DFT results

Crystal & Symmetry & Functional & Negative of the RPA specific enthalpy of formation [kJ/g] \\
\hline
YB2C & Pbam & derived from the RPA on formation and cohesion (on PBEsol's orbitals) & 1.999 \\
B20 CoSi & P2_13 & derived from the RPA on formation and cohesion (on PBEsol's orbitals) & 1.087 \\